| Formula | Symmetry | System | Theory | Remark | Result |
|---|---|---|---|---|---|
| (11-20)-oriented hexagonal PdSn surface | P63/mmc | thickness t = 6.1 Å | hybrid DFT (HSE06) | - | work function 4.52 eV |
| orthorhombic CdO | Pmmn | - | DFT (r2SCAN) | - | lattice constant a 3.745 Å; lattice constant b 11.39 Å; lattice constant c 4.928 Å |
| tetragonal SrSi2 | - | Ba-for-Sr substitution, 1 out of 10 | SOGGA | - | density of states within about 0.4 eV of the Fermi level 0.308 states/eV per atom |
| (1 0 1)-oriented tetragonal YScAs surface | P4/nmm | thickness t = 10.8 Å | WC | doubtful: it includes the strain energy of another functional's geometry | surface energy 1.68 J/m² |
| (0 0 1)-oriented orthorhombic BiGaO3 surface | Pnma | thickness t = 10.8 Å | DFT (PBEsol) | doubtful: the cells may differ in a second way, such as a distortion that only some of them made, so their differences needn't come from the stated change | electron affinity 2.49 eV |
| trigonal MgLaCuP2 | P3m1 | - | DFT (PBEsol) | - | calculated band gap 0.47 eV |
| CaAuBi | Cmc21 | neutral Ca vacancy, 24-atom cell, from the pure elements | PET-OMat-S (machine-learned potential) | - | formation energy 2.39 eV |
| monoclinic Fe12Ir2AlSn | P2/m | - | hybrid DFT (HSE06) | - | volume 13.4 Å³ per atom |
| Sc2Te3 | Immm | (010) surface, 14.4 Å film | hybrid DFT (HSE06) | - | calculated smallest direct gap 1.092 eV |
| rhombohedral Fe2Sb3 | R-3c | - | DFT (PBEsol) | - | density of states within about 0.2 eV of the Fermi level 0.745 states/eV per atom; spin polarisation near the Fermi level -24.21 %; shear modulus (Hill average) 44.22 GPa; Young's modulus (Hill average) 117.9 GPa; elastic constant C11 151.3 GPa; elastic constant C12 110.1 GPa |
| Ti2Rh | I4/mmm | Ca substituting for Rh, 1 in 9 | DFT (r2SCAN) | - | substitution energy 4.87 eV |
| orthorhombic ordered Sn0.125Ge0.125Si0.75 | Pmm2 | P-for-Ge substitution, 1 out of 4 | DFT (PBEsol) | doubtful | substitution energy 0.13 eV |